DFT results

* CdCu2S4Si in Pmn21, Cu-site Se (Se_Cu), sublattice concentration 1/8: MACE-MPA-0 (machine-learned potential) ΔE_sub 1.80 eV